* HgCrF₆ (mercury chromium fluoride) (space group R3̄, no. 148): DFT-HSE06 softest optical mode frequency at q = 0 (negative if unstable) 75.75 cm^-1
* MnCo5Ni2 (space group I4/mmm), on the lattice of MnCo5Pt2: MACE-MPA-0 (machine-learned potential) softest optical mode frequency at q = 0 (negative if unstable) 55.79 cm^-1